First-principles data

monoclinic gallium sesquioxide, S$_{O}$-N$_{O}$ associate, charge 0, spin 1/2, on the O site with 3 Ga at a mean 1.91 Å and the O site with 3 Ga at a mean 1.87 Å, about C1 symmetry, nucleus: N with 3 Ga at 1.86 to 1.94 Å, part of the defect and with the most spin by HSE06 (remark: this charge is never the stable one) => N$_{p}$↑ − N$_{p}$↓ in the atom's PAW sphere 0.567 electrons
2H-aluminium nitride, Ge$_{Al}$-Be$_{Al}$ associate, charge +1, spin 1/2, about C1 symmetry, nucleus: N with 4 Al at 1.89 to 1.90 Å, 2.89 Å from the atom with the most spin by HSE06 => N$_{p}$↑ − N$_{p}$↓ in the atom's PAW sphere 0.033 electrons
c-boron nitride, copper-on-boron substitution, charge +1, spin 3/2, about Td symmetry, nucleus: N with 4 B at 1.55 to 1.57 Å, 3.97 Å from the atom with the most spin, mean of 12 alike by HSE06 => N$_{p}$↑ − N$_{p}$↓ in the atom's PAW sphere 0.029 electrons
alpha-aluminum(III) oxide [R$\bar{3}$c, no. 167], Zn$_{Al}$-Hf$_{Al}$ associate, charge -1, spin 1/2, about C1 symmetry, nucleus: O with 2 Al at 1.78 to 1.88 Å, 1 Zn at 1.96 Å and 1 Hf at 2.13 Å, 2.13 Å from the atom with the most spin by HSE06 => N$_{p}$↑ − N$_{p}$↓ in the atom's PAW sphere 0.009 electrons